{"formula": "(010)-oriented Mn2ZrWO8 surface", "sg": "Cmmm, orthorhombic", "case": "thickness t = 3.5 Å", "xc": "HSEsol", "remark": "not the ground state", "electron affinity [eV]": 5.48}
{"formula": "Ni2ZnAl2", "sg": "P4/mbm, tetragonal", "case": "neutral Al_Ni, 30-site supercell, all Δμ = 0 relative to the elemental phases", "xc": "SevenNet-l3i5 (machine-learned potential)", "E_form [eV]": 1.37}
{"formula": "(100)-oriented CaAuZn3 surface", "sg": "I4mm, tetragonal", "case": "thickness t = 8.1 Å", "xc": "DFT (r2SCAN)", "work function φ [eV]": 3.58}
{"formula": "BaPbTaNbO6", "sg": "I4/mmm, tetragonal", "xc": "LAK", "remark": "doubtful: it includes the strain energy of another functional's geometry", "formation energy referenced to the P4/mmm phases of BaPbTa2O6 and BaPbNb2O6 [meV/atom]": -16.45}
{"formula": "LiCu2TaSe4", "sg": "P-42m, tetragonal", "case": "Cl_Se, 1-in-16 replacement", "xc": "DFT (r2SCAN)", "unit cell dimension a [Å]": 5.648, "cell length c [Å]": 6.307, "mean distance between the dopant and its 4 nearest neighbours [Å]": 2.674, "relative variation of the volume per atom [%]": 0.416}
{"formula": "YSi3", "sg": "I4/mmm, tetragonal", "xc": "PBEsol+U+SOC", "N(E) within ~0.4 eV of E_F [states/eV per atom]": 0.369}
{"formula": "GeP (germanium phosphide)", "case": "two-dimensional (2D) nanosheet", "xc": "DFT (r2SCAN)", "electron affinity [eV]": 4.41}
{"formula": "Si (silicon)", "sg": "P21/m, monoclinic", "case": "(100) surface, 14.2-Å-thick slab passivated with hydrogen", "xc": "WC", "remark": "doubtful: it includes the strain energy of another functional's geometry", "surface energy referenced to the bulk and molecular H2 [J/m^2]": 0.071}
{"formula": "ordered Na0.5Li0.5H3Si2O6", "sg": "Cc, monoclinic", "xc": "MACE-MPA-0 (machine-learned potential)", "incompressibility [GPa]": 39}
{"formula": "Ti2ZnN", "sg": "P63/mmc, hexagonal", "case": "Mo_Ti, 1-in-16 replacement", "xc": "DFT (LDA)", "remark": "doubtful: it includes the strain energy of another functional's geometry", "substitutional energy [eV]": 1.53}
{"formula": "alpha-tellurium dioxide", "sg": "P41212, tetragonal", "case": "Mn_Te, 1-in-16 replacement", "xc": "r2SCAN+rVV10", "remark": "doubtful: it includes the strain energy of another functional's geometry", "substitutional energy [eV]": -1.13}
{"formula": "(10-10)-oriented Ti3MoRh2 surface", "sg": "P-3m1, trigonal", "case": "thickness t = 11.3 Å", "xc": "DFT-PBEsol", "computed electronic band gap [eV]": 0.00}